Simulation summary

Within r²SCAN, NdPtSi (space group I41md) is found to have a states at the Fermi level per eV per atom of its element (Nd 5d) of 0.82, a states at the Fermi level per eV per atom of its element (Pt 5d) of 0.31 and a states at the Fermi level per eV per atom of its element (Si 3p) of 0.65.

Within r²SCAN, SrCaCuGeSi2 (space group Fmmm) is found to have an elastic constant (C44) of 34.6 GPa, an elastic constant (C55) of 66.8 GPa and an elastic constant (C66) of 40.4 GPa.